Ta3VC4 (space group P21/m), +1% biaxial strain in the (001) plane; PET-OMAD-S (machine-learned potential); energy relative to the unstrained cell 3.086 meV/atom; mean in-plane stress, positive in tension 4.705 GPa
Ga5AlAs6 (space group R3), +2.4% biaxial strain in the (0001) plane; DFT-PBE; energy relative to the unstrained cell 12.17 meV/atom; mean in-plane stress, positive in tension 3.268 GPa